With r2SCAN + spin-orbit coupling, we obtain for SrMnF6 (space group #148) a μ_orb of Mn (spins ∥ c) of -0.018 Bohr magnetons and a m_orb(Mn) for M ∥ a of -0.018 Bohr magnetons.